Simulation summary

PBEsol predicts that HfGe2TiO8 (C2/m) (+2% biaxial strain in the (010) plane, other dimensions held) has a mean electron mass of 0.43 m_e.